DFT (r2SCAN) gives non-crystalline Hf24.4Sc8.1Si4.4O49.1N13.9 (remark: a learned potential made the glass) a static dielectric constant of 19.544.